| Crystal | Case | Method | Remark | Segregation energy from substitutional solution in bulk iridium (negative when the solute is bound) [eV] |
|---|---|---|---|---|
| Ir (fcc) sigma-7 (321)[-111] symmetric tilt grain boundary with Cu solute | substituting for Ir 1.4 Å from the boundary plane, one solute atom per 0.83 nm² | r2SCAN | this method missed its lab check | -0.13 |